First-principles data

With DFT (r2SCAN), we obtain for substitutional C on the Si site near the SiO₂/4H-SiC(11̄00) interface (2.0 Å past interface 1 into 4H-SiC, position bonded to 4 carbon atoms) (remark: one site in one model; the same calculation in HSE06 missed its lab check) a thermodynamic charge-state transition energy (+1/0) measured from the valence band top of 4H-SiC of 0.26 eV and a thermodynamic charge-state transition energy (0/-1) measured from the valence band top of 4H-SiC of 2.51 eV.